Computed values

Calculations on the RuH2(PF3)2* fragmentation step giving RuH2(PF3)* + PF3* on an Ru(0001) slab with harmonic transition-state theory on optB88-vdW//rev-vdW-DF2 (remark: the same calculation in rev-vdW-DF2 missed its lab check on barriers; a ligand is bound by another atom than usual; an earlier saddle may be higher) yield a log10 kf(200 °C) in s⁻¹ of 8.3, a log10 kf(300 °C) in s⁻¹ of 9.1 and a log10 kf(400 °C) in s⁻¹ of 9.7.
Calculations on the bond scission of adsorbed CH2CH(CH2)O that gives CH2CHCH2* and O* on molybdenum (321) with harmonic transition-state theory on rev-vdW-DF2 (remark: this method missed its lab check on barriers) yield a log10 kf(200 °C) in s⁻¹ of 11.5, a log10 kf(300 °C) in s⁻¹ of 11.8, a log10 kf(400 °C) in s⁻¹ of 12.1 and a log10 of the reverse reaction rate per site in s⁻¹ at unit coverages and 300 °C of -3.4.